Computed values

Compound  Symmetry  Theory  Result
Cu2ZnSiSe2S2  C2  hybrid DFT (HSE06)  calculated minimum vertical gap between the valence and conduction bands 2.06 eV; calculated band gap with SOC 2.05 eV
C6H5Cl3Se  P-1  r2SCAN+rVV10  E_hull 180 meV atom⁻¹; cohesive energy 4.42 eV atom⁻¹; ρ 2.16 g/cm^3
YBS3  P2_1/c  DFT (r2SCAN)  stiffness matrix element C11 80.4 GPa; stiffness matrix element C12 47.3 GPa; stiffness matrix element C13 43.1 GPa; stiffness matrix element C22 100 GPa; stiffness matrix element C23 45.9 GPa; stiffness matrix element C33 95.6 GPa
Mg5Pt6Cu  Immm  DFT (r2SCAN)  average volume per atom 15.1 Å^3/atom
LaTiB4  P6/mmm  DFT (r2SCAN)  average interband ε₂ between 800 and 2500 nm 24
Sr2GaTiO6  Fm-3m  DFT (r2SCAN)  highest O NQR frequency 0.314 MHz
HgGaSeCl  P3m1  r2SCAN+rVV10  nearest-neighbour bond length d(Ga–Cl) 2.13 Å; nearest-neighbour bond length d(Ga–Se) 2.43 Å; nearest-neighbour bond length d(Hg–Cl) 3.56 Å
Bi5Fe2O12  C2/m  r2SCAN+U  modulus of the Fe atomic spin moment with SO coupling 3.93 μB